PBEsol predicts that PdCu4Al4Sn (space group Cm, no. 8) (+1.5% biaxial strain parallel to (001)) has an energy relative to the unstrained cell of 3.959 meV/atom and a mean in-plane stress, positive in tension of 3.021 GPa.
rev-vdW-DF2 gives ordered W0.25Mo0.75Se2 (space group Pmm2, no. 25) (-3.6% biaxial strain parallel to (010)) an energy relative to the unstrained cell of 39.37 meV/atom and a mean in-plane stress, positive in tension of -8.861 GPa.
PET-OMat-S (machine-learned potential) predicts that RbAuC2N2 (space group R-3) (+1.6% biaxial strain in the (0001) plane, other dimensions held) has an energy relative to the unstrained cell of 0.734 meV/atom and a mean in-plane stress, positive in tension of 0.256 GPa.
PET-OMAD-S (machine-learned potential) predicts that defect chalcopyrite zinc gallium sulfide (+1% [100] uniaxial strain) has an energy relative to the unstrained cell of 0.311 meV/atom and a uniaxial stress, positive in tension of 0.490 GPa.
LDA predicts that Ba2TiSnO6 (space group P4/mmm, no. 123) ((001)-plane biaxial strain: +1%, cell clamped out of plane) has an energy relative to the unstrained cell of 3.345 meV/atom and a mean in-plane stress, positive in tension of 3.996 GPa.
PBEsol gives ordered Sn0.375Si0.625 (space group P-43m, no. 215) (-2.4% [111] uniaxial strain) an energy relative to the unstrained cell of 5.635 meV/atom and a uniaxial stress, positive in tension of -2.987 GPa.
PET-MAD-S 1.6 (machine-learned potential) predicts that Cu6SnMoS8 (space group Pm, no. 6) (+0.5% biaxial strain parallel to (001)) has an energy relative to the unstrained cell of 0.349 meV/atom and a mean in-plane stress, positive in tension of 0.590 GPa.
PET-OMat-S (machine-learned potential) gives Li2Ag4ZnPb (space group R-3m, no. 166) (-1.2% biaxial strain parallel to (0001)) an energy relative to the unstrained cell of 1.706 meV/atom and a mean in-plane stress, positive in tension of -1.274 GPa.
PBEsol predicts that LiInOTe (space group Pmm2, no. 25) (-2.25% biaxial strain parallel to (001)) (remark: doubtful) has an energy relative to the unstrained cell of 2.804 meV/atom.
GFN1-xTB (tight binding) gives SiGe (space group Cm) (+4.5% shear strain between [010] and [001]) an energy relative to the unstrained cell of 5.205 meV/atom and a shear stress of 1.598 GPa.
PBEsol gives silicon dioxide (space group Pna2_1, no. 33) (+2.4% [010] uniaxial strain) an energy relative to the unstrained cell of 0.804 meV/atom and a uniaxial stress, positive in tension of 1.070 GPa.
PET-MAD-S 1.6 (machine-learned potential) gives Ti2HfCN2 (space group Imm2, no. 44) (+1% [100] uniaxial strain) an energy relative to the unstrained cell of 1.169 meV/atom and a uniaxial stress, positive in tension of 3.625 GPa.